First-principles data

Within hybrid DFT (HSE06), the (110) Cu$_{2}$Y$_{3}$ surface (space group No. 65) (8.5 Å film) is found to have a density of states within about 0.2 eV of the Fermi level of 0.685 states/eV per atom.
The (11-20) surface of TiCu2Al4 (space group R3m) (4.2 Å film) was studied in rev-vdW-DF2, where its density of states within about 0.2 eV of the Fermi level equals 0.681 states/eV per atom.
Within DFT (r2SCAN), the (11-20) surface of In5P3As2 (space group R-3m) (7.8 Å film) (remark: doubtful) is found to have a density of states within about 0.2 eV of the Fermi level of 0.308 states/eV per atom.
the (001) AgRu$_{5}$Y$_{6}$ surface (space group No. 71) (14.3 Å film) was studied in hybrid DFT (HSE06), where its density of states within about 0.2 eV of the Fermi level equals 0.510 states/eV per atom.
YScTe (space group P4/nmm) was studied in DFT (PBEsol), where its density of states within about 0.2 eV of the Fermi level equals 0.913 states/eV per atom, its shear modulus (Hill average) equals 37.27 GPa, its Young's modulus (Hill average) equals 95.95 GPa, its elastic constant C11 equals 103.6 GPa, its elastic constant C12 equals 68.57 GPa and its elastic constant C13 equals 51.48 GPa.
the (10$\bar{1}$0) Al$_{3}$CuY$_{3}$Si$_{2}$ surface (space group No. 189) (11.9 Å film) was studied in DFT (PBEsol) (remark: doubtful), where its density of states within about 0.2 eV of the Fermi level equals 0.496 states/eV per atom.
the (110) Ru$_{2}$HfGe surface (space group No. 225) (6.6 Å film) was studied in DFT (PBEsol) (remark: doubtful), where its density of states within about 0.2 eV of the Fermi level equals 0.716 states/eV per atom.
The (110) surface of Y3Ag2In (space group P4/mmm) (5.1 Å film) was studied in DFT (PBEsol), where its density of states within about 0.2 eV of the Fermi level equals 1.386 states/eV per atom.
BiSn$_{2}$Ag (space group No. 63) was studied in DFT (r2SCAN), where its density of states within about 0.2 eV of the Fermi level equals 0.427 states/eV per atom.
the (11$\bar{2}$0) ZnLaAsN surface (space group No. 160) (4.0 Å film) was studied in hybrid DFT (HSE06), where its density of states within about 0.2 eV of the Fermi level equals 0.713 states/eV per atom.
Within DFT (r2SCAN), Sc4IrCu2In (space group R-3m) is found to have a density of states within about 0.2 eV of the Fermi level of 0.579 states/eV per atom.
the (110) ordered TaW$_{0.5}$Mo$_{0.5}$ surface (space group No. 123) (9.1 Å film) was studied in WC, where its density of states within about 0.2 eV of the Fermi level equals 0.871 states/eV per atom.
Within DFT (r2SCAN), the (010) Sn$_{5}$Se$_{6}$ surface (space group No. 12) (6.1 Å film) (remark: doubtful) is found to have a density of states within about 0.2 eV of the Fermi level of 0.323 states/eV per atom.
The (100) surface of MgLaSn (space group I4/mmm) (9.1 Å film) was studied in HISS, where its density of states within about 0.2 eV of the Fermi level equals 0.523 states/eV per atom.
Within DFT (PBEsol), a (110) film of CoPtCuAl5 (about 8 Å thick, with Ni for the outermost Al) is found to have a density of states within about 0.2 eV of the Fermi level of 0.690 states/eV per atom, a spin polarisation near the Fermi level of -31.13 % and a largest spin moment on one atom of 1.436 μB.
the (010) ordered Ba$_{0.5}$Sr$_{0.5}$Ge surface (space group No. 26) (12.5 Å film) was studied in v2-sregTM, where its density of states within about 0.2 eV of the Fermi level equals 0.712 states/eV per atom.
Within optB86b-vdW, LaSb (space group P4/mmm) (remark: doubtful) is found to have a density of states within about 0.2 eV of the Fermi level of 0.472 states/eV per atom and a mean Fermi velocity of 3.763 10⁵ m/s.
Within DFT (PBEsol), ordered Zr$_{2.5}$Ti$_{0.5}$Zn$_{2}$ (space group No. 123) is found to have a density of states within about 0.2 eV of the Fermi level of 0.771 states/eV per atom.
Within r2SCAN+SOC, the (110) In$_{2}$Ag$_{2}$Au$_{7}$ surface (space group No. 12) (18.6 Å film) is found to have a density of states within about 0.2 eV of the Fermi level of 0.294 states/eV per atom.
the (110) ZnCuAuRh surface (space group No. 216) (6.4 Å film) was studied in HSE12s, where its density of states within about 0.2 eV of the Fermi level equals 0.252 states/eV per atom.
A (100) surface slab of Ni$_{4}$Pd$_{4}$Rh (about 8 Å thick (on the ordered crystal's own axes)) was studied in hybrid DFT (HSE06), where its density of states within about 0.2 eV of the Fermi level equals 0.230 states/eV per atom, its spin polarisation near the Fermi level equals -4.83 % and its largest spin moment on one atom equals 1.359 μB.
the (001) InMgCa surface (space group No. 62) (8.7 Å film) was studied in hybrid DFT (HSE06), where its density of states within about 0.2 eV of the Fermi level equals 0.743 states/eV per atom.
Within BEEF-vdW, the (100) surface of MgTi2Ir2 (space group P4/mbm) (11.1 Å film) is found to have a density of states within about 0.2 eV of the Fermi level of 0.880 states/eV per atom.
Within DFT (PBEsol), Ni$_{6}$Ir$_{2}$Mn (space group No. 2) (remark: not the ground state) is found to have a density of states within about 0.2 eV of the Fermi level of 1.569 states/eV per atom, a spin polarisation near the Fermi level of 9.17 %, a shear modulus (Hill average) of 113.0 GPa, a Young's modulus (Hill average) of 294.1 GPa, a largest spin moment on one atom of 2.596 μB and a Poisson's ratio (Hill average) of 0.301.